1. Al₂InNP₂ [Cm]: SevenNet-0 (machine-learned potential) polycrystalline shear modulus in the Voigt-Reuss-Hill approximation 34.03 GPa, Hill Young's modulus EH 90.98 GPa, ν_VRH 0.337, Vickers hardness (empirical model) 5.139 GPa, polycrystalline P-wave velocity 6.114 km s⁻¹, isotropic aggregate VS 3.033 km s⁻¹